Computed values

crystal, symmetry, system, method, "S (p = 10¹⁹ cm⁻³, T = 900 K, constant τ) [uV/K]", hole inertial (conductivity) effective mass at 900 K for p = 10¹⁹ cm⁻³ [m0], Fermi surface complexity factor at a hole concentration of 10¹⁹ cm⁻³ and 900 K, maximum p-type power factor at 900 K (τ = 10 fs) [μW/(cm K²)], "p-type PF_max (best axis, 900 K, τ = 10 fs) [μW/(cm K²)]", p-type power factor anisotropy at 900 K (best-axis peak over worst-axis value at the same doping)
MgZn3Te4, I-42m, "temperature: 900, bands: hse06, doping: 19", "Boltzmann transport at a constant relaxation time (r²SCAN's bands fitted to HSE06's, with spin-orbit coupling)", 432, 0.64, 1.8, 33.5, 33.5, 1.0